| compound | symmetry | method | volume per atom [A^3/atom] |
|---|---|---|---|
| SrTi3Sn5 | P6/mmm, no. 191 | DFT (r2SCAN) | 24.1 |
| LiMnBi | P4/nmm, no. 129 | r²SCAN+rVV10 | 21.8 |